Calculated properties

1. MgScPt, (001)-oriented slab, about 8 Å thick (on the ordered crystal's own axes), with Ti for the outermost Sc: MVS calculated band gap 0.0 eV
2. CoAs<sub>2</sub>O<sub>6</sub> (11-20) surface (space group P-31m), 9.6 Å film: HSE06 (remark: not the ground state) calculated band gap 3.6 eV
3. Y6C2PS3 (space group C2/m): HSE12 calculated band gap 0.0 eV
4. Ni<sub>2</sub>SnSb (001) surface (space group Pmmn), 13.5 Å film: HSE06 calculated band gap 0.0 eV